amorphous InGaZnO$_{4}$ quenched at 3 K/ps, In atom (neighbours O at 2.04, 2.11, 2.16 and 2.24 Å; H at 1.78 Å; nearest metal In at 3.09 Å; 1.78 Å from the defect) at interstitial H (charge -1; as H on metal; nearest metals In at 1.8 Å, Ga at 1.9 Å, Ga at 2.5 Å, Ga at 2.8 Å and In at 3.8 Å) / r²SCAN (remark: such values missed their lab check, which had only other elements; a learned potential made the glass; usually not the lowest form at this charge; includes a lasting rearrangement of the glass) / C_Q(¹¹⁵In) 206 MHz / EFG tensor asymmetry 0.54